SrCoGe2 (R-3m), (11-20) surface, 8.0 Å film; DFT-PBEsol (remark: doubtful); magnetization M 0.00 μ_B/atom
Ni2Cu4Sc2Ge (C2/m); DFT-r2SCAN; mean separation ⟨d⟩ between nickel and its 9 closest neighbors 2.505 Å; mean separation ⟨d⟩ between copper and its 9 closest neighbors 2.576 Å
(11-20)-oriented Cu3AgCo3 surface (R3m), 6.4 Å slab; PET-OMat-S (machine-learned potential); E_surf 1.58 J m⁻²
H2MgHgO2F2 (Pm); SevenNet-0+D3(BJ) (machine-learned potential); Voigt–Reuss–Hill shear modulus 21.60 GPa; aggregate Young's modulus Y (VRH) 59.32 GPa; frequency of the highest optical mode at Γ in the computed cell 3472 cm-1; Poisson's ratio (Voigt–Reuss–Hill average) 0.373; v_L (polycrystal) 4.311 km s⁻¹; v_t (polycrystal) 1.940 km s⁻¹
Y2Hf3Zn2 (R3m); DFT-PBEsol; DOS within ~0.4 eV of E_F 0.698 states/eV per atom
MoSi2-type AlAu2, Co substituting for Al, 1 out of 9; PBEsol+DMFT; maximum PM-phase persistent d-shell moment 1.561 μ_B; largest instantaneous d-electron local moment 1.779 μ_B
(110)-oriented AgAuHf surface (P4/mmm), 5.0 Å slab; DFT-HSE06; E_vac − E_F 4.44 eV
BiCu4Mg (F-43m), Cd substituting for Bi, 1 out of 4; DFT-r2SCAN (remark: doubtful); energy of substitution -1.10 eV
SnHf3O8 (P2), vanadium substituting for Hf (site 1 of 3), 1 out of 6; DFT-HSE06 (remark: doubtful); theoretical max. energy gap near E_F 2.958 eV
(110)-oriented CoRuHfSc surface (F-43m), 8.9 Å slab; optB86b-vdW (remark: doubtful: it includes the strain energy of another functional's geometry); E_surf 2.30 J m⁻²
(100)-oriented ZnBaO2 surface (Pna2_1), 15.8 Å slab; DFT (LDA); IP 3.18 eV
Cu2RuY8 (C2/m); DFT-PBEsol; lowest optical phonon frequency at Γ (imaginary shown as negative) 45.59 cm-1
MnNi4Si4Ge2 (C2); WC (remark: doubtful: it includes the strain energy of another functional's geometry); MnNi4Ge6–MnNi4Si6 mixing energy (I-42m endmembers as reference) 5.791 meV atom⁻¹
SnGe8Si3 (P3m1), P substituting for Ge (site 1 of 8), 1 out of 32; DFT-r2SCAN; energy of substitution 0.43 eV
GaZr2Sb3 (P-4m2), neutral missing Sb atom (9-fold site), 24 atoms per supercell; DFT-r2SCAN; mean outward displacement of first-shell atoms from the defect site 0.019 Å; maximum change in position of a host atom 0.091 Å
(11-20)-oriented IrKF6 surface (R-3m), 15.2 Å slab; DFT-HSE06; magnetization M 0.25 μ_B/atom
TaNbMoP3 (Amm2), (010) surface, 9.8 Å film; DFT-r2SCAN (remark: doubtful: the cells may differ in a second way, such as a distortion that only some of them made, so their differences needn't come from the stated change); E_vac − E_F 4.27 eV
Cu4PtTi (F-43m); MS-B86bl (remark: doubtful: it includes the strain energy of another functional's geometry); formation energy from the elements -0.31 eV atom⁻¹
Sc3AsS2 (P-3m1), (10-10) surface, 12.9 Å film; optB86b-vdW (remark: doubtful: it includes the strain energy of another functional's geometry); E_surf 1.46 J m⁻²
AuCo2Si4 (R-3m), Ag substituting for Au, 1 out of 4; DFT-HSE06 (remark: doubtful: it includes the strain energy of another functional's geometry); energy of substitution 0.52 eV
Sn8CuY4 (Pmm2), Lu substituting for Y (site 2 of 4), 1 out of 8; DFT-r2SCAN; a 4.318 Å; unit cell dimension b 4.389 Å; lattice parameter c 17.25 Å; mean distance between the dopant and its 10 nearest neighbours 3.215 Å; per-atom volume change ΔV/V_0 -0.586 %
Ga4YbMg (P-6m2), Ca substituting for Yb, 1 out of 6; DFT-r2SCAN (remark: doubtful); DOS within ~0.4 eV of E_F 0.913 states/eV per atom
(100)-oriented NiPdCo surface (C2/m), 15.9 Å slab; r2SCAN+rVV10; E_surf 2.26 J m⁻²
SnGaPb7 (P312); vdW-DF-cx (remark: doubtful: it includes the strain energy of another functional's geometry); formation energy from the elements 0.00 eV atom⁻¹
TiS2I2 (P-1), sheet, 1 layer; r2SCAN+D3(BJ); energy of cleavage 0.24 J m⁻²
(11-20)-oriented mitrofanovite Pt3Te4 surface, 6.0 Å slab; DFT-PBEsol; E_surf 1.03 J m⁻²
AlInSc6N8 (Cm); DFT-HSE06; theoretical max. energy gap near E_F 1.639 eV; theoretical energy gap between occupied and unoccupied states 1.639 eV
ZrMo3S7Cl (P1), far pair; r2SCAN+D3(BJ); a 6.514 Å; unit cell dimension b 6.554 Å; lattice parameter c 12.60 Å; shortest Cl–Cl distance 6.306 Å
SnNiZr4 (P4/mcc), Sb substituting for Sn, 1 out of 4; DFT-r2SCAN; DOS within ~0.4 eV of E_F 1.052 states/eV per atom
La2Pt5Zn5 (Pmmm), Fe substituting for Pt (next to 6 Zn), 1 in 10; DFT-PBEsol; energy of substitution 2.03 eV
VNb3Te8 (R-3m), 2D sheet, 1-layer; LDA+SOC (remark: not the ground state); theoretical E_g 0.00 eV
ordered Mn3Si1.5Ge0.5 (R3m); DFT-r2SCAN; magnetization M 1.56 μ_B/atom